First-principles data

Compound & System & Theory & Remark & Result \\
\hline
Hf$_{0.5}$Zr$_{0.5}$O$_2$ with the antipolar Pbca structure & Hf$_{16}$Zr$_{16}$O$_{64}$ SQS supercell, one configuration, matched to the polar phase's (111) plane at +3% biaxial strain, own lowest-energy orientation & r2SCAN+rVV10 & - & mean Bader charge of Hf 2.74 e; mean Bader charge of Zr 2.69 e; mean Bader charge of O -1.36 e \\
monoclinic (P21/c) HfO2 & clamped to the polar phase's (101) plane at -2% biaxial strain, in its own lowest orientation & r2SCAN+rVV10 & the monoclinic phase is strongly distorted & mean Bader charge of Hf 2.73 e; mean Bader charge of O -1.37 e \\